Simulation summary

Calculations on Cs3La3Si2I4 in Cc with PET-OMat-S+D3(BJ) (machine-learned potential) yield a formation energy of -1.0 eV/atom.
With DFT (r2SCAN), we obtain for CNZr2 in P-3m1 a formation energy of -1.6 eV/atom.
With DFT (LDA), we obtain for CdMg2Sn in F-43m (remark: doubtful: it includes the strain energy of another functional's geometry) a formation energy of 0.0 eV/atom.
With DFT (PBEsol), we obtain for Si2TaZr in Pmmn a formation energy of -0.5 eV/atom.
Calculations on CrSe4Ta in P-6m2 with rev-vdW-DF2 (remark: doubtful) yield a formation energy of -0.6 eV/atom.
With BLYP, we obtain for C3GeO8 in C2 (remark: doubtful: it includes the strain energy of another functional's geometry) a formation energy of -1.0 eV/atom.
Calculations on AlGaN4Sc2 in P3m1 with DFT (PBE) (remark: doubtful: it includes the strain energy of another functional's geometry) yield a formation energy of -1.4 eV/atom.
With TPSS, we obtain for AlFeLu2O6 in I4/m (remark: not the ground state; doubtful: it includes the strain energy of another functional's geometry) a formation energy of -2.8 eV/atom.